{"formula": "Si₃Ge (space group P-4m2) in which Te replaces 2.08% of the Ge atoms (2.5×10²⁰ cm⁻³)", "case": "ordered alloy, periodic dopants in charge state q = 0, undoped lattice parameters from r2SCAN, w/o SOC", "xc": "r2SCAN meta-GGA", "remark": "not checked against measurements; the mass is rough, as the band is strongly mixed", "doped-to-undoped band velocity ratio at the Fermi surface, corrected for supercell band folding": 0.91}
{"formula": "polar o-phase (Pca21) HfO₂ (001) film with 6 layers of metal ions and vacuum on both sides", "case": "polarized along c, with OH⁻ and H⁺ bound to the positive and negative surfaces respectively, each at a coverage of 1 per 26 Å²", "xc": "r2SCAN+rVV10", "remark": "not checked against measurements", "interlayer relaxation between cation layers 1 and 2 relative to the bulk (numbered from the positive polar surface) [%]": -4.0, "interlayer relaxation between cation layers 2 and 3 relative to the bulk (numbered from the positive polar surface) [%]": -0.6, "interlayer relaxation between cation layers 3 and 4 relative to the bulk (numbered from the positive polar surface) [%]": -0.5, "interlayer relaxation between cation layers 4 and 5 relative to the bulk (numbered from the positive polar surface) [%]": 0.4, "interlayer relaxation between cation layers 5 and 6 relative to the bulk (numbered from the positive polar surface) [%]": -1.3}
{"formula": "monoclinic zirconium oxide", "case": "Si_Zr–Hᵢ complex, charge +1, atom: Zr with 7 O at 2.03 to 2.52 Å, 3.1 Å from the defect", "xc": "HSE06 ΔSCF on r2SCAN geometries", "remark": "such values missed their lab check, which had only other elements", "Zr 3d core-level shift relative to the perfect crystal [eV]": 0.59}
{"formula": "antiparallel bilayer of MoSe2 in AbA CbC stacking", "case": "sites labeled bottom to top, uppercase for anions and lowercase for cations", "xc": "r2SCAN+rVV10", "van der Waals gap (distance between facing atomic planes) [Å]": 3.350, "interlayer shear frequency ωS in the rigid-layer model [cm⁻¹]": 12.0, "ω_LBM (rigid layers) [cm⁻¹]": 26.2}
{"formula": "ion-pair channel e⁻ + SnO(OH)₂(g) → SnO(OH)⁺(g, rearranged) + OH⁻(g) + e⁻", "xc": "CCSD(T)//ωB97X-D3(BJ)", "remark": "not checked against measurements", "thermochemical reaction threshold ΔE(0 K) [eV]": 10.14}
{"formula": "isolated neutral Mn–In diatomic system", "case": "lowest state found, referenced to the free atoms", "xc": "scalar-relativistic MP2", "remark": "not checked against measurements", "pair interaction energy at an interatomic distance of 1.3 Å [eV]": 42.08, "pair interaction energy at an interatomic distance of 1.5 Å [eV]": 20.97, "pair interaction energy at an interatomic distance of 1.6 Å [eV]": 14.16, "pair interaction energy at an interatomic distance of 1.8 Å [eV]": 6.633, "pair interaction energy at an interatomic distance of 2 Å [eV]": 3.182, "pair interaction energy at an interatomic distance of 2.2 Å [eV]": 1.391}
{"formula": "Al₀.₇₅Sc₀.₂₅N (wurtzite), Si content 12.5% of cation sites, compensating cation vacancies 4.17% of cation sites", "case": "stress-free, one Al₂₈Sc₁₂Si₆N₄₈ SQS, most favourable unconstrained ferroelectric reversal path identified in a cell of 48 f.u.", "xc": "DFT (PBEsol)", "remark": "not checked against measurements", "ferroelectric switching barrier [meV per formula unit]": 62.7}
{"formula": "1T-hafnium(IV) sulfide", "sg": "P3̄m1, trigonal", "case": "Cᵢ defect", "xc": "r2SCAN+rVV10 with HSE06 band edges", "remark": "a lower state may be missing; a further charge may be stable", "highest thermodynamically stable charge state [e]": 4, "lowest charge state that is stable [e]": -2}
{"formula": "zincblende Ge₀.₅Si₀.₅", "case": "N_Ge defect", "xc": "DD-RSH-CAM", "remark": "this method missed its lab check", "acceptor ionization energy (0/1−) [eV]": 0.65, "acceptor level (0/1−) below Ec [eV]": 0.36}
{"formula": "bare TiN(100)", "case": "reaction Ru(chd)(CO)3 → C9H7O3Ru* + H* (by C-H scission, on the surface's metal atoms; Ru(chd)(CO)3 = tricarbonyl(1,3-cyclohexadiene)ruthenium) at a full inhibitor layer of bis(dimethylamino)dimethylsilane (bound by SiMe2(NMe2)2 → SiC4H12N* + C2H6N*; 1.1 per nm²), less one molecule per cell,, 1.78 nm² cell, gas at 10 Pa", "xc": "transition-state theory on optB88-vdW//r2SCAN+rVV10", "remark": "not checked against measurements; no saddle was found; the products lie above the transition state; with estimated vibrations", "log10 of the reactive uptake coefficient at 250 °C": -2.6}
{"formula": "alpha-quartz SiO2", "sg": "P3221", "case": "C on O's site next to N on O's site, charge 0, spin 1/2, about C1 symmetry, nucleus: C with 1 N at 1.45 Å and 2 Si at 1.86 to 1.87 Å, part of the defect and with the most spin", "xc": "HSE06 hybrid DFT", "isotropic ¹³C hyperfine coupling constant [MHz]": 69.0, "¹³C anisotropic hyperfine parameter b (A∥ = a + 2b) [MHz]": 61.7, "net unpaired spin inside the atomic Voronoi polyhedron [electrons]": 0.667, "atomic s spin population ρs (PAW sphere) [electrons]": 0.021, "p-projected spin magnetization within the atom's PAW sphere [electrons]": 0.329}
{"formula": "the gas-phase ion-pair formation e⁻ + WF(OH) → W(OH)⁺ + F⁻ + e⁻", "xc": "ωB97M-V//ωB97X-D3(BJ)", "remark": "not checked against measurements; a ground state's spin is unsure", "thermochemical reaction threshold ΔE(0 K) [eV]": 10.56}